DFT results

Q: What does MACE-MPA-0 (machine-learned potential) give for InZn3AgS5 (P1)?
A: The ΔEf is -0.65 eV per atom.

Q: What does rVV10 give for P3S3O2 (I4/mmm)?
A: The ΔEf is -0.24 eV per atom.

Task: estimate the r2SCAN result for TaScN2O (Ima2).
Answer: ΔEf -2.10 eV per atom

Task: estimate the PET-OMAD-S (machine-learned potential) result for Ga4InP2As3 (R3m).
Answer: ΔEf -0.30 eV per atom

Q: What does PBEsol give for CdLiCsO2 (C2/m)?
A: The ΔEf is -1.36 eV per atom.

Task: estimate the r2SCAN result for Au2HgSiTe4 (I-42m).
Answer: ΔEf -0.07 eV per atom

Q: What does LDA give for InCsO2 (R-3m) (remark: doubtful: it includes the strain energy of another functional's geometry)?
A: The ΔEf is -1.74 eV per atom.

Q: What does PET-MAD-S 1.6 (machine-learned potential) give for VNb3Ta (Cm)?
A: The ΔEf is 0.02 eV per atom.

Task: estimate the HSE06 result for IrRuBaAs2 (I-4m2).
Answer: ΔEf -0.86 eV per atom

Task: estimate the LDA result for NbTa2N3 (P-62c) (remark: doubtful: it includes the strain energy of another functional's geometry).
Answer: ΔEf -1.56 eV per atom

Q: What does HSE06 give for LaPtTe (P-6m2)?
A: The ΔEf is -1.39 eV per atom.

Task: estimate the HSE06 result for ZrHf3Y4As4 (C2/m).
Answer: ΔEf -1.06 eV per atom

Q: What does HSE06 give for ZnCa2O3 (Immm)?
A: The ΔEf is -2.34 eV per atom.

Task: estimate the r2SCAN result for Ni3Pd3GeSi2 (P-6).
Answer: ΔEf -0.55 eV per atom

Q: What does BLYP give for Li2CaOTe (P4/mmm)?
A: The ΔEf is -1.84 eV per atom.

Q: What does rev-vdW-DF2 give for Ga6PtRhLa2 (Amm2) (remark: doubtful: it includes the strain energy of another functional's geometry)?
A: The ΔEf is -0.75 eV per atom.

Task: estimate the rev-vdW-DF2 result for B3N2P (R32).
Answer: ΔEf -0.67 eV per atom

Q: What does optB86b-vdW give for TiVRuC (P-3m1)?
A: The ΔEf is -0.52 eV per atom.

Q: What does r2SCAN give for W5Mo3 (P-4m2)?
A: The ΔEf is 0.12 eV per atom.

Task: estimate the HSE06 result for Hg4S3Se (I4/mmm).
Answer: ΔEf -0.03 eV per atom

Task: estimate the AM05 result for Ni3In2Te2 (R-3m) (remark: doubtful: it includes the strain energy of another functional's geometry).
Answer: ΔEf -0.16 eV per atom

Q: What does PBEsol give for Al2CuPt2Ru (P-4m2)?
A: The ΔEf is -0.19 eV per atom.

Q: What does MACE-MPA-0 (machine-learned potential) give for FeRh4 (I4/m) (remark: not the ground state)?
A: The ΔEf is -0.02 eV per atom.

Q: What does LDA give for Ti4ScHf3P4 (I4mm) (remark: doubtful: it includes the strain energy of another functional's geometry)?
A: The ΔEf is -1.25 eV per atom.